First-principles data

According to PBE+D4, Al7GaSe4Te4 (space group R3m) (remark: doubtful: it includes the strain energy of another functional's geometry) has an Al2TeSe–Ga2TeSe mixing energy (R3m endmembers as reference) of 3.462 meV per atom.